Calculated properties

TbPdAl5 (P4/mmm, #123)
functional: DFT-r2SCAN
shear sound speed (polycrystalline): 3.651 km s⁻¹
Debye temperature (elastic): 457.4 K

MgLaPd2 (R-3m, #166)
functional: DFT-r2SCAN
unit-cell parameter a: 4.535 Å
lattice parameter c: 14.66 Å
density: 7.174 g/cm3
mean nearest-neighbor separation: 2.801 Å

Na2LiCa6N3Te3 (C2/m), on the lattice of Na2LiCa6N3Se3
functional: DFT-HSE06
calculated minimum direct energy gap: 1.038 eV

Tb2O2Te (I4/mmm)
functional: DFT (LDA)
calculated bandgap energy: 0.00 eV

CsZnInCl6 (P312, #149)
functional: DFT-PBEsol
volume: 30.9 Å3/atom

Pd4Ag (R-3m, #166), uniaxial [11-20] strain of +2%
functional: EAM (force field)
E(ε) − E(0): 2.096 meV per atom
tension-positive uniaxial stress: 2.079 GPa

C18H8N4O2 (C2/m), -1% uniaxial strain along [100]
functional: HSE06+D3(BJ)
calculated bandgap energy: 2.79 eV

C7H9N (Fdd2)
functional: PBEsol+D3
calculated bandgap energy: 3.81 eV

VPd7 (Fm-3m)
functional: DFT-HSE06
calculated bandgap energy: 0.00 eV

Ti2V4MoWGe4 (Cm, #8), cell parameters taken from Ti2V4MoWSi4
functional: DFT-r2SCAN
mean density of states in a window of roughly ±0.4 eV centred on E_F: 0.630 states/eV per atom

BaBiSe2F (P4/nmm, #129), +1.5% strain along the [110] axis, no transverse cell relaxation
functional: GW (G0W0@r²SCAN)
calculated minimum direct energy gap: 1.141 eV

BaAg4Sb2 (R-3m)
functional: DFT-HSE06
mean density of states in a window of roughly ±0.2 eV centred on E_F: 0.102 states/eV per atom

In2SbSe (R-3m, #166)
functional: BLYP
mean density of states in a window of roughly ±0.2 eV centred on E_F: 0.349 states/eV per atom
average electron speed at the Fermi level: 8.821 10⁵ m/s

Ga2AlBP3Sb (P3m1, #156), under biaxial strain of +1.5% in the (0001) plane
functional: DFT-PBEsol
volume: 20.2 Å3/atom

Hf3ZrSb2As2 (P-3m1, #164), under biaxial strain of -1.5% in the (10-10) plane
functional: DFT-r2SCAN
E(ε) − E(0): 5.876 meV per atom
mean in-plane stress σ_∥ (positive = tensile): -2.860 GPa

Li2HgSiS2Se2 (Aem2, #39)
functional: DFT-r2SCAN
E_form: -0.91 eV atom⁻¹

Hf4Zr2FeAs2 (Amm2, #38)
functional: DFT-r2SCAN
volume: 18.9 Å3/atom

Y3Au2Ag3 (P-62m, #189), uniaxial [11-20] strain of +3%
functional: DFT-r2SCAN
mean density of states in a window of roughly ±0.2 eV centred on E_F: 0.542 states/eV per atom
E(ε) − E(0): 4.921 meV per atom
tension-positive uniaxial stress: 2.294 GPa

Fe4ZnGaN2 (P-6m2, #187)
functional: DFT-r2SCAN
volume: 10.7 Å3/atom

Ti2ZrSe5Te (P3m1, #156), under biaxial strain of -1.5% in the (0001) plane
functional: rev-vdW-DF2
volume: 23.1 Å3/atom

Li2MgBr4 (Cmmm, #65), uniaxial [010] strain of +0.8%
functional: DFT-HSE06
volume: 23.9 Å3/atom

Be4RuGe (F-43m, #216)
functional: optPBE-vdW
mean density of states in a window of roughly ±0.2 eV centred on E_F: 0.143 states/eV per atom
modulus of rigidity (Hill average): 66.34 GPa
VRH Young's modulus: 174.3 GPa
elastic stiffness coefficient c11: 318.3 GPa
elastic stiffness coefficient c12: 74.71 GPa
elastic stiffness coefficient c44: 43.08 GPa

PbHgZn2Te4 (P3m1)
functional: PET-MAD-S 1.6 (machine-learned potential)
lowest optical phonon frequency at Γ (imaginary shown as negative): 17.03 1/cm

HfZrTi2Se8, 2D form, -0.5% in-plane uniaxial strain perpendicular to the shortest lattice vector
functional: MS2
CBM depth below vacuum: 5.34 eV